DFT results

At the r²SCAN level, orthorhombic La1 Pt1 Y2 (Pnma) shows a formation energy of -0.72 eV per atom.
At the r2SCAN+rVV10 level, monoclinic ordered Rb₁.₅Na₀.₅UTe₃ (C2/m) shows a formation energy of -1.21 eV per atom.
At the r²SCAN level, monoclinic Bi2 Ca1 O8 Ru1 (P2/m) shows a formation energy of -1.38 eV per atom.
According to r2SCAN+U, orthorhombic Mg1 Ni1 O9 P2 Sn1 (Pnma) has a formation energy of -2.30 eV per atom.